In$_2$CuCoNi$_2$ in P3m1 (+3% biaxial strain in (0001), no Poisson relaxation) was studied in DFT-PBEsol, where its computed band gap equals 0.00 eV.
Within BLYP, Ti2Ru2CoCuAl2 in P-4m2 (P-4m2 order with 33% unlike pairs) is found to have a computed band gap of 0.00 eV.
Within GW (G₀W₀@r²SCAN), a 2D form of Ga$_2$Si$_2$P$_3$Br$_3$ is found to have a computed band gap of 3.68 eV.
Within DFT-HSE06, beta-Ge$_3$N$_4$ in P6$_3$/m (strained +1.2% in shear between [1$\bar{1}$00] and [11$\bar{2}$0]) is found to have a computed band gap of 3.83 eV.
Within DFT-HSE06, AgYSeTe in R$\bar{3}$m is found to have a computed band gap of 2.27 eV.
Cu2MoTe4 in I-42m was studied in DFT-HSE06, where its computed band gap equals 0.70 eV.
Ga$_2$PdPtTi$_2$ in P$\bar{6}$m2 was studied in DFT-HSE06, where its computed band gap equals 0.00 eV.
beta-O in R$\bar{3}$m was studied in HSE06+D3, where its computed band gap equals 4.27 eV.
Y$_5$P$_4$Sb in R$\bar{3}$m (biaxially strained by -3% in the (10$\bar{1}$0) plane) was studied in v2-sregTM, where its computed band gap equals 0.00 eV.
PdPt2Ni4 in C2/m was studied in PBEsol+DMFT, where its computed band gap equals 0.00 eV.
C14H8Se2 in P21/c (+1% biaxial strain in the (100) plane) was studied in B3PW91, where its computed band gap equals 3.60 eV.
Within DFT-HSE06, LuN$_2$ in Fm$\bar{3}$m (at the lattice parameters of NpN$_2$) is found to have a computed band gap of 0.00 eV.